Simulation summary

## ordered CdS$_{0.25}$Se$_{0.75}$ [C2/m]
MACE-MPA-0 (machine-learned potential) results
formation energy per atom: -0.49 eV per atom

## CdZn$_{3}$Se$_{3}$Te [R3m]
MACE-MPA-0 (machine-learned potential) results
formation energy per atom: -0.63 eV per atom

## Mg$_{4}$Cd$_{3}$Se$_{5}$Te$_{2}$ [R3m]
r2SCAN results
formation energy per atom: -0.97 eV per atom

## Ni5GaAs [P4/mmm]
SevenNet-0 (machine-learned potential) results
formation energy per atom: -0.29 eV per atom

## V$_{3}$Ru$_{2}$ [P4/mmm]
PET-OMat-S (machine-learned potential) results
formation energy per atom: -0.26 eV per atom

## ZnB2GeO6 [R-3, no. 148]
MACE-MPA-0 (machine-learned potential) results
formation energy per atom: -2.12 eV per atom

## Ga2Al2N3Sb [R3m]
PBEsol results
formation energy per atom: -0.60 eV per atom

## Nb$_{4}$Zn$_{3}$ [P6/mmm]
LDA results
formation energy per atom: -0.14 eV per atom

## KScBi$_{2}$O$_{6}$ [R3]
TM results
formation energy per atom: -1.84 eV per atom

## Ag2CuSiSTe3 [Cm]
PBEsol results
formation energy per atom: -0.10 eV per atom

## In$_{3}$Al$_{3}$P$_{5}$Sb [P3m1]
HSE06 results
remark: doubtful: it includes the strain energy of another functional's geometry
formation energy per atom: -0.40 eV per atom

## Hf$_{3}$Zr$_{3}$Ru$_{4}$Ir$_{2}$ [P4/mmm]
LDA results
remark: doubtful: it includes the strain energy of another functional's geometry
formation energy per atom: -0.76 eV per atom

## Ta$_{2}$Pt$_{9}$Ni [P4/mmm]
vdW-DF-cx results
remark: doubtful: it includes the strain energy of another functional's geometry
formation energy per atom: -0.51 eV per atom

## Cs$_{4}$CdZnGe$_{2}$ [C2/m]
PBEsol results
formation energy per atom: -0.13 eV per atom

## K$_{2}$SCl$_{4}$I$_{2}$ [I4/mmm]
LDA results
formation energy per atom: -1.14 eV per atom

## BiTlF$_{6}$ [R$\bar{3}$]
HSE06 results
remark: doubtful: it includes the strain energy of another functional's geometry
formation energy per atom: -2.14 eV per atom